First-principles data

Compound, Case, Functional, Remark, "Internuclear distance r(S–S), attacked atom to leaving atom [Å]", S(attacked)–O(molecule) distance [Å], Distance between the attacking molecule's oxygen and the transferring hydrogen [Å], Interatomic distance between the departing S and the migrating H [Å]
amorphous phase of GeS2, "reaction S-S + CH3OH → S-OCH3 + H-S of one molecule with one S-S bond, at one 2.06 Å bond picked for a low transition state, with the attacked S bonded to 1 S and 1 Ge, and the leaving S to 1 S and 1 Ge at an angle of 100° to the bond, in the product", r2SCAN+rVV10, a learned potential made the glass; other bonds change too, 3.15, 1.68, 5.12, 1.35